First-principles data

* monoclinic Ga4In2PAs5 [Cm], V_As⁰ (site 2 of 5), 36-atom supercell, elemental reference states: HSE06 (remark: doubtful: it includes the strain energy of another functional's geometry) defect formation energy 3.80 eV
* tetragonal AgBa2SbO6 [I4/m], (100) face, film thickness 5.6 Å: r2SCAN+D4 electron affinity χ 5.21 eV
* rhombohedral Hf3SSe2Te3 [R3]: rev-vdW-DF2 average volume per atom 27.0 A^3/atom
* rhombohedral AlAu2Ca [R-3m], (11-20) face, film thickness 6.7 Å: r2SCAN+D3(BJ)-ATM surface energy γ 1.09 J m⁻²
* VPd2Zn [P4/mmm], (110) surface, 7.7 Å film: PBEsol density of electronic states g(E) within roughly 0.2 eV on either side of the Fermi level 0.678 states/eV per atom, spin polarization near the Fermi level 7.06 %, largest local magnetic moment (spin contribution) 1.047 μ_B
* hexagonal Ta4C2SiGe [P-6m2], V_C⁰, periodic cell with 32 atoms: HSE06 density of electronic states g(E) within roughly 0.4 eV on either side of the Fermi level 0.321 states/eV per atom
* MgScCuZn [F-43m], neutral Mg-on-Cu antisite, 32-atom cell: HSE06 density of electronic states g(E) within roughly 0.4 eV on either side of the Fermi level 0.373 states/eV per atom
* orthorhombic TiSi3C4 [Amm2], Li_i⁰, periodic cell with 64 atoms: HSE06 calculated widest gap in the density of states around EF 2.333 eV, calculated E_gap (HOMO-LUMO) 0.000 eV
* trigonal GaTl2LiF6 [P-3m1]: HSE06 calculated widest gap in the density of states around EF 6.063 eV, calculated E_gap (HOMO-LUMO) 6.063 eV
* tetragonal SnPt6Nb [P4/mmm], H_i⁰, 32-atom supercell, elemental reference states: PBEsol defect formation energy 0.79 eV
* monoclinic Cu2I3 [Cc], Zn_Cu (site 2 of 2), 1 of 12 replaced: r2SCAN+SOC density of electronic states g(E) within roughly 0.4 eV on either side of the Fermi level 0.733 states/eV per atom
* tetragonal Ga2Ni5Fe [I4/mmm], (100) face, film thickness 7.3 Å: r2SCAN magnetization M 0.60 Bohr magnetons per atom
* trigonal SnAlBaH [P3m1], (11-20) face, film thickness 9.1 Å: r2SCAN ionization potential 3.91 eV
* FeSO4 [Pmn21], neutral O vacancy (site 2 of 3), 24-atom cell: r2SCAN (remark: not the ground state) total spin magnetic moment of the cell 16 μ_B, largest local magnetic moment (spin contribution) 3.584 μ_B
* cubic SnCoLa3 [Pm-3m], Ir_Co, 1 of 8 replaced: BLYP (remark: doubtful: it includes the strain energy of another functional's geometry) substitution energy -1.85 eV
* tetragonal In2SbSe [P4/mmm], (110) face, film thickness 8.9 Å: r2SCAN+D4+SOC calculated band gap 0.00 eV
* UMnO4 [Imma], neutral Mn vacancy, 24-atom cell: r2SCAN total spin magnetic moment of the cell 13 μ_B, largest local magnetic moment (spin contribution) 4.123 μ_B
* Au2MnMg, (110) slab, ~9 Å thick, outermost Mg replaced by Al: PBEsol density of electronic states g(E) within roughly 0.2 eV on either side of the Fermi level 0.468 states/eV per atom, spin polarization near the Fermi level -29.70 %, largest local magnetic moment (spin contribution) 4.223 μ_B
* TiAgCu4 [F-43m], neutral Ti vacancy, 24-atom cell: HSE06 density of electronic states g(E) within roughly 0.4 eV on either side of the Fermi level 0.421 states/eV per atom
* fluorite-type CoSi2 [Fm-3m], Cd substituting for Si, 12.5% Cd: r2SCAN density of electronic states g(E) within roughly 0.4 eV on either side of the Fermi level 0.435 states/eV per atom
* TaWMo2N4 [P-3m1], Bi substituting for Mo, 1 in 8: PBEsol density of electronic states g(E) within roughly 0.4 eV on either side of the Fermi level 0.393 states/eV per atom
* In7P2As2Sb3 [Cm], Bi substituting for As (site 2 of 2), 1 in 6: PBEsol calculated E_gap (HOMO-LUMO) 0.000 eV
* orthorhombic AlGa4PSb4 [Imm2], (100) face, film thickness 8.5 Å: PBEsol calculated minimum direct energy gap 0.270 eV
* rhombohedral SnGe11 [R3]: HSE03 density of electronic states g(E) within roughly 0.4 eV on either side of the Fermi level 0.024 states/eV per atom